crystal, space group, method, remark, energy of mixing from Fe2Co3PtNi2 and Mn2Co3PtNi2 in the Cmmm structure [meV/atom]
Ni2PtCo3FeMn, No. 10, vdW-DF-cx, doubtful: it includes the strain energy of another functional's geometry, 5.038